DFT results

Formula, Symmetry, Method, Remark, Result
triclinic Mg2Pd6BAs, P-1, DFT-r2SCAN, -, absorption cross section per unit volume of a small sphere in water from 400 to 700 nm 19 μm²/μm³; absorption cross section per unit volume of a small sphere in water from 700 to 1350 nm 5.7 μm²/μm³
rhombohedral Sc2ZrS, R3m, DFT-r2SCAN, -, volume 21.3 Å³ per atom
HoAgSn, P63mc, DFT-r2SCAN, -, DOS(EF) (with SOC) 0.12 per eV per atom
tetragonal Sr4CaMg5, P4/mmm, DFT-r2SCAN, -, ωp 4.54 eV; rms band velocity at the Fermi level 5.73 ×10⁵ m/s; figure of merit ρ0λ 14.9 ×10⁻¹⁶ Ω m²; lowest plasma frequency ωp 4.46 eV; plasma frequency along the direction where it is highest 4.58 eV; ρλ product along the best axis 14.7 ×10⁻¹⁶ Ω m²
triclinic RbH3P2O6, P-1, DFT-r2SCAN, -, G 9.6 GPa; Young's modulus (Y) 24.9 GPa; Poisson ratio (ν) 0.30; density 2.57 g/cc; B 20.7 GPa; elastic anisotropy index Aᵁ 1.5
monoclinic K2HgTeSe, P21/m, r²SCAN+rVV10, -, number of electrons in occupied 3p states per K atom 6.0; occupied K 3p band centre relative to the VBM -13.63 eV; number of electrons in occupied 5d states per Hg atom 9.9; occupied Hg 5d band centre relative to the VBM -6.73 eV; number of electrons in occupied 5s states per Te atom 1.9; occupied Te 5s band centre relative to the VBM -10.60 eV
orthorhombic CoNi2Zn, Cmmm, DFT-r2SCAN, -, mean net atomic charge of Co from Bader analysis 0.15 e; mean net atomic charge of Ni from Bader analysis -0.20 e; mean net atomic charge of Zn from Bader analysis 0.25 e
cubic Mg3NiO4, Pm-3m, DFT-HSE06, -, size of the largest magnetic moment inside any nickel atomic sphere 1.67 μB
hexagonal Mg3Ni2RhIn3, P-62m, DFT-r2SCAN, -, enthalpy of formation -0.21 eV per atom
Ti4VFe3, P4/mmm, DFT-r2SCAN, -, closest Ti–Fe contact distance 2.56 Å; closest Ti–V contact distance 2.70 Å
orthorhombic Zn3In5, Cmmm, DFT-r2SCAN, -, volume 21.9 Å³ per atom
C8H6FNO, P21, r²SCAN+rVV10, -, mh* (∥ a) 1.1 m_e; hole effective mass along [010] 20 m_e
orthorhombic TiZnSn, Cmmm, DFT-r2SCAN, "metallic, and in good metals electrons carry most of the heat", Pugh's ratio B/G 2.05; longitudinal speed of sound 4.79 km/s; transverse wave speed cT 2.60 km/s; average sound speed v_avg 2.90 km/s; Debye temperature 332 K; minimum lattice thermal conductivity 0.82 W/mK
monoclinic K2NaPaSe4, P2/m, r²SCAN+rVV10 shifted to the HSE06 gap, -, long-wavelength limit of the optical refractive index n∞ 2.25; ion-clamped dielectric constant 5.05; index of refraction at 589 nm 2.44; long-wavelength birefringence 0.245; Δn at 589 nm 0.331; photon energy at which the direct absorption coefficient reaches 1 μm⁻¹ 2.58 eV
Rb2CaSe2, Ibam, r²SCAN+rVV10, -, hole effective mass along [010] 1.1 m_e; c-axis hole effective mass 1.3 m_e; mh* (∥ a) 8.2 m_e
tetragonal CoRh2InB, P4/mmm, DFT-r2SCAN, -, enthalpy of formation -0.31 eV per atom
tetragonal CaLa2Cu3, P4/mmm, DFT-r2SCAN, -, average Bader volume of Ca 15.4 Å3; average Bader volume of La 23.8 Å3; average Bader volume of Cu 26.2 Å3
cubic TiPdPtCu, F-43m, DFT-r2SCAN, -, number of electrons in occupied 3d states per Ti atom 2.7; band center ε_3d − EF of occupied Ti states -2.83 eV; number of electrons in occupied 4d states per Pd atom 9.3; band center ε_4d − EF of occupied Pd states -3.70 eV; number of electrons in occupied 5d states per Pt atom 9.0; band center ε_5d − EF of occupied Pt states -4.01 eV
rhombohedral Co2PtSn4, R-3m, DFT-r2SCAN, -, mean net atomic charge of Co from Bader analysis -0.37 e; mean net atomic charge of Pt from Bader analysis -1.07 e; mean net atomic charge of Sn from Bader analysis 0.45 e
La2Pd2Sb, P4/mbm, DFT-r2SCAN, -, number of electrons in occupied 5d states per La atom 2.0; band center ε_5d − EF of occupied La states -2.55 eV; number of electrons in occupied 4f states per La atom 0.2; band center ε_4f − EF of occupied La states -2.02 eV; number of electrons in occupied 4d states per Pd atom 9.3; band center ε_4d − EF of occupied Pd states -3.34 eV
cubic Mn2FeGa, Fm-3m, DFT-r2SCAN, -, "ħω_p (intraband, unscreened) 2.92 eV; energy of the lowest plasmon mode 15.19 eV; plasmonic FOM (−Re ε/Im ε) at 633 nm 0.04; αs (opaque sample) 44 %; luminous transmittance of a 10 nm thick film 27 %; average interband contribution to Im(ε) in the 800–2500 nm range 40"
rhombohedral MnCo3Sb12, R-3, DFT-r2SCAN, -, magnetisation μ0M 0.061 T; DOS spin polarization at EF -96 %
orthorhombic SrInBi4, Cmcm, r²SCAN+rVV10, -, density of states at the Fermi energy 0.61 per eV per atom
rhombohedral Sr6Mn5O15, R32, r²SCAN+U, -, mean net atomic charge of Sr from Bader analysis 1.64 e; mean net atomic charge of Mn from Bader analysis 1.82 e; mean net atomic charge of O from Bader analysis -1.26 e